Computed values

compound & space group & case & functional & result \\
\hline
MnP-type WP & Pnma & +4.5% biaxial strain in the (001) plane, other dimensions held & r²SCAN & density of states N(E) averaged over approximately E$_F$ ± 0.2 eV 0.488 states/eV per atom; energy difference ΔE with respect to the unstrained lattice 74.42 meV per atom; mean in-plane stress (negative in compression) 16.08 GPa \\
Cs2KCdF6 & C2/m & - & LDA & density of states N(E) averaged over approximately E$_F$ ± 0.2 eV 0.911 states/eV per atom \\
TiVC & P4/nmm & - & SOGGA & density of states N(E) averaged over approximately E$_F$ ± 0.2 eV 0.760 states/eV per atom \\
TaMo & Cmme & - & r2SCAN+SOC & density of states N(E) averaged over approximately E$_F$ ± 0.2 eV 0.675 states/eV per atom; mean Fermi speed 5.865 10⁵ m/s \\